Sc2NbGaC (space group P4/mmm, no. 123) was studied in HSE (remark: without LO-TO splitting), where its ω_max(Γ) equals 663 cm-1.
beta-PtO2 (space group Pnnm, no. 58) (uniaxially strained by -3% along [001]) was studied in GGA-PBEsol (remark: without LO-TO splitting), where its ω_max(Γ) equals 705 cm-1. As measured, unstrained PtO2 (α, P-3m1) has a highest zone-centre phonon of 560 cm⁻¹ (Eg, highest of Raman-active modes only, Raman scattering).
Within PET-OMat-S (machine-learned potential), NaAg2AlCl6 (space group R3, no. 146) (remark: without LO-TO splitting) is found to have an ω_max(Γ) of 316 cm-1.
Within r²SCAN, Ba2CaB2Te2Se4 (space group P-1, no. 2) (remark: without LO-TO splitting) is found to have an ω_max(Γ) of 734 cm-1.